Calculated properties

| Formula | Symmetry | System | Theory | Result |
|---|---|---|---|---|
| tetragonal CrMoO6 | P4/mmm | at p = 5 GPa | r²SCAN | DOS near E_F (about ±0.2 eV) 0.436 states/eV per atom |
| tetragonal Ag2AuAl | P4/mmm | - | HSE06 | DOS near E_F (about ±0.2 eV) 0.261 states/eV per atom; average v_F 11.32 10⁵ m/s |